Formula & Symmetry & System & Method & Result \\
\hline
In1 Te1 & No. 225 & - & AM05 & density of states within about 0.2 eV of the Fermi level 0.466 states/eV per atom; mean Fermi velocity 9.898 10⁵ m/s \\
hexagonal close-packed Y & - & - & AM05 & density of states within about 0.2 eV of the Fermi level 1.954 states/eV per atom \\
Pt1 Sc1 & No. 221 & fixed ScRu cell & PBEsol & density of states within about 0.2 eV of the Fermi level 0.573 states/eV per atom; mean Fermi velocity 7.934 10⁵ m/s \\
Ta2VCN2 & P3m1 & on the lattice of Ta2NbCN2 & PBEsol & density of states within about 0.2 eV of the Fermi level 0.537 states/eV per atom; Drude plasma energy (mean over directions) 3.529 eV; Drude plasma energy (in the basal plane) 4.245 eV; Drude plasma energy (along c) 1.151 eV; resistivity times mean free path, ρλ (mean over directions) 13.19 10⁻¹⁶ Ω m²; resistivity times mean free path, ρλ (in the basal plane) 9.096 10⁻¹⁶ Ω m² \\